DFT results

crystal & space group & method & direct absorption at 589 nm [per μm] \\
\hline
SrRuTeO6 & No. 149 & r2SCAN shifted to the HSE06 gap & 20 \\
Cs2ZrP2 & No. 72 & r2SCAN+rVV10 shifted to the HSE06 gap & 14 \\
Cs3Ag2O4 & Cmcm & r2SCAN shifted to the HSE06 gap & 9.2 \\
RbGaHfSe3 & P21/m & r2SCAN+rVV10 shifted to the HSE06 gap & 10 \\